Crystal & Symmetry & Case & Method & Distance from the Sn atom to its nearest neighbour, Ga (charge +2) [Å] & Displacement of the Sn atom from the lattice site (charge +2) [Å] & Distance from the Sn atom to its nearest neighbour, Al (charge +1) [Å] & Displacement of the Sn atom from the lattice site (charge +1) [Å] & Distance from the Sn atom to its nearest neighbour, Al (charge 0) [Å] & Displacement of the Sn atom from the lattice site (charge 0) [Å] \\
\hline
Al3 Ga1 P4 & P$\bar{4}$3m, cubic & tin substitutional on phosphorus, an ordered alloy & DD-RSH-CAM & 2.77 & 0.01 & 2.64 & 0.05 & 2.56 & 0.08 \\